AlCl3 [C2/m], -1% biaxial strain in the (001) plane; PBE+D3(BJ); longest Cl bond length in the first coordination shell: 2.323 Å; strain perpendicular to the (001) plane: 0.265 %